monoclinic HfO2(-111) fluorinated to 18.3 F atoms/nm², F atom (bonded to Hf of the surface) of reacted SF4 (split into F3S (with no bond to the surface) and F (on Hf)), adsorbed at a surface density of 0.76 × 10¹⁴ per cm² by r²SCAN ΔSCF on r²SCAN+rVV10 geometries (remark: not checked against measurements; the surface is metastable, as it has a lower form; other products may be lower) => F 1s core-level shift vs. the mean of the 4 F atoms bonded to S in gas-phase SF4 -2.45 eV, ΔEIS(F 1s) relative to F bonded to S in gaseous SF4, averaged over 4 such F atoms -0.52 eV, final-state relaxation contribution to the F 1s core-level binding-energy shift vs. gaseous SF4 (F bonded to S, mean over 4 such atoms) -1.93 eV